[r2SCAN with independent particles and HSE06's gap, at 589 nm] Sr₃Al₂O₆ in I4/mmm, gap: HSE06, wavelength: 589, thickness: 500: n at 589 nm (for ħω < direct Eg) = 1.82, Δn at 589 nm (for hν < direct Eg) = 0.026
[Boltzmann equation in the hybrid HSE06] HfNbO4 in I41md (remark: without scattering by spins): lattice thermal conductivity anisotropy ratio κ_max/κ_min at 300 K (BTE, HSE06) = 1.15, smallest principal value of the HSE06 BTE lattice thermal conductivity tensor at 300 K = 10.40 W/m-K, mean phonon thermal conductivity at 300 K from Boltzmann transport with the HSE06 hybrid functional = 10.90 W/m-K, HSE06 mean lattice thermal conductivity κ_lat at 300 K including boundary scattering in 50 nm grains = 6.1 W/m-K
[r2SCAN+rVV10] YBi₂O₄Br in P4/mmm: shear modulus = 45 GPa, tensile modulus = 114 GPa
[r²SCAN] A15 Ti₃Pt(321) surface: surface energy γ = 2.22 J/m²
[derived from HSE06, and from the Bethe-Salpeter equation (on r2SCAN's bands, from G0W0's gap), with any spin-orbit correction] CsBeF3 in Pnma: spin-orbit-corrected transition energy of the lowest dipole-allowed exciton = 10.09 eV
[r²SCAN] BaCo2Ge2 in I4/mmm: largest atom-resolved magnetic moment = 1.30 Bohr magnetons, μ0M = 0.00 T, abs((N_↑ − N_↓)/(N_↑ + N_↓)) at EF = 0.00 %, E(lowest non-FM order) − E(FM) = -26 meV per magnetic atom
[HSE] ZnMnO₃ in R3̄: theoretical Eg = 3.36 eV
[r2SCAN, from the Fermi surface] MoTc in Pm-3m: average Drude plasma frequency = 8.79 eV